DFT results

vdW-DF3-opt1 gives tetragonal lithium tetraselenophosphate [I-42m] a lowest zone-center optical phonon frequency (negative if imaginary) of 46.94 cm-1. PET-MAD-S 1.6+D3(BJ) (machine-learned potential) predicts that rhombohedral KCoO2 [R-3m] has a lowest zone-center optical phonon frequency (negative if imaginary) of 141.9 cm-1. MACE-MPA-0 (machine-learned potential) predicts that triclinic In5SnBi2AsTe [P1] has a lowest zone-center optical phonon frequency (negative if imaginary) of 37.74 cm-1. rev-vdW-DF2 predicts that beta-InSe [P63/mmc] (+2% biaxial strain in the (0001) plane, other dimensions held) has a lowest zone-center optical phonon frequency (negative if imaginary) of 18.72 cm-1. DFT (PBEsol) gives rhombohedral KRb2Ag3BiSb [R3m] a lowest zone-center optical phonon frequency (negative if imaginary) of 44.59 cm-1, a one-third of the trace of the high-frequency dielectric tensor of 8.968 and a zero-frequency electronic refractive index (directional average) of 2.995. PET-OMat-S (machine-learned potential) predicts that trigonal RbMgCrBr6 [P312] has a lowest zone-center optical phonon frequency (negative if imaginary) of 43.29 cm-1. HSE12s predicts that Mg2NiAg [Fm-3m] has a lowest zone-center optical phonon frequency (negative if imaginary) of 95.71 cm-1. PET-MAD-S 1.6+D3(BJ) (machine-learned potential) predicts that C14H16N2O6 [P-1] has a lowest zone-center optical phonon frequency (negative if imaginary) of 47.89 cm-1. HSEsol predicts that tetragonal Pd2NiSn [P4/mmm] has a lowest zone-center optical phonon frequency (negative if imaginary) of 114.0 cm-1. DFT (PBEsol) predicts that SrCaZnP2 [Cmc21] has a lowest zone-center optical phonon frequency (negative if imaginary) of 89.20 cm-1. PET-MAD-S 1.6 (machine-learned potential) gives rhombohedral ordered Al1.25Ga0.75NAs [R3m] a lowest zone-center optical phonon frequency (negative if imaginary) of 39.10 cm-1. DFT (PBEsol) gives orthorhombic ScGeNO2 [Imma] a lowest zone-center optical phonon frequency (negative if imaginary) of -228.7 cm-1, an onset of the high-absorption region (α ≥ 10/μm) of 2.764 eV, a reflectance at 589 nm of 24.05 %, a refractive index at 589 nm of 2.922, an Im(ñ) at 589 nm of 0.083 and a refractive index at 193 nm of 2.123. DFT (PBEsol) gives rhombohedral In6BSb7 [R3] a lowest zone-center optical phonon frequency (negative if imaginary) of 43.41 cm-1. SevenNet-0 (machine-learned potential) predicts that tetragonal RhNi3Al4 [P4/mmm] has a lowest zone-center optical phonon frequency (negative if imaginary) of 89.34 cm-1. DFT (PBEsol) gives monoclinic Ba4NiAu [C2/m] a lowest zone-center optical phonon frequency (negative if imaginary) of 35.12 cm-1. PET-OMat-S (machine-learned potential) predicts that orthorhombic Ni2AgRu4 [Imm2] has a lowest zone-center optical phonon frequency (negative if imaginary) of 74.22 cm-1. PET-OMat-S (machine-learned potential) gives monoclinic HfNb3Pt4Si4 [Pm] a lowest zone-center optical phonon frequency (negative if imaginary) of 82.76 cm-1. DFT (PBEsol) gives cubic AuPAs [P213] a lowest zone-center optical phonon frequency (negative if imaginary) of 68.74 cm-1. DFT (LDA) predicts that tetragonal MnFeHfGa2 [I-4m2] has a lowest zone-center optical phonon frequency (negative if imaginary) of 93.33 cm-1. MACE-MPA-0 (machine-learned potential) predicts that tetragonal ErPSe4 [I41/amd] (remark: doubtful: it relaxed to a cell whose proportions differ from the given one's by over 8%) has a lowest zone-center optical phonon frequency (negative if imaginary) of 14.08 cm-1. DFT (PBEsol) predicts that trigonal V3MoN2 [P3m1] has a lowest zone-center optical phonon frequency (negative if imaginary) of 85.23 cm-1. PET-OMAD-S (machine-learned potential) predicts that YAg2Pb2 [I4/mmm] has a lowest zone-center optical phonon frequency (negative if imaginary) of 30.15 cm-1. DFT (PBEsol) gives hexagonal MgAuSb [P63mc] a lowest zone-center optical phonon frequency (negative if imaginary) of 31.46 cm-1. SevenNet-l3i5 (machine-learned potential) predicts that orthorhombic Hf4Fe3Rh [Pmmm] has a lowest zone-center optical phonon frequency (negative if imaginary) of 54.54 cm-1.